Simulation summary

1. S interstitial impurity inside a free-standing trigonal-prismatic (2H) WS2 monolayer: r2SCAN+rVV10 (remark: the same atoms are lower as another defect; not checked against measurements) E_f (q = 0) vs. α-S 6.86 eV, E^f(q = 0) at the W-rich limit 8.14 eV, E^f(q = 0) at the S-rich limit 6.86 eV
2. vacancy V_Mo in free-standing ML 2H-MoS2 (2% tensile biaxial strain): r2SCAN+rVV10 (remark: not checked against measurements) E_form (neutral, bcc Mo reference) 7.11 eV, E^f(q = 0) at the Mo-rich limit 7.11 eV, E^f(q = 0) at the S-rich limit 4.38 eV
3. Li interstitial impurity inside a free-standing trigonal-prismatic (2H) WSe2 monolayer: hybrid DFT (HSE06) (remark: the same atoms are lower as another defect; not checked against measurements) E_form (neutral, bcc Li reference) 3.37 eV
4. Ge-for-Mo substitution in a freestanding 2H-phase MoSe2 monolayer: r2SCAN+rVV10 (remark: a lower bound, as the guest's own compounds aren't counted; not checked against measurements) E_f (q = 0, Mo-rich, μ_Ge = μ(diamond-structure Ge)) 4.50 eV, E_f (q = 0, Se-rich, μ_Ge = μ(diamond-structure Ge)) 2.46 eV